monolayer boron phosphide on a polar monolayer of α-In2Se3-type Ga2S3, 2×2 on √3×√3 cells, rotated by 30°, the polar layer strained to fit, the polar layer's dipole away from boron phosphide, which lies on its sixfold side / rev-vdW-DF2 (remark: not checked against measurements; rough, as the gap is nearly or fully closed) / valence band edge of boron phosphide relative to the vacuum below the polar layer -4.336 eV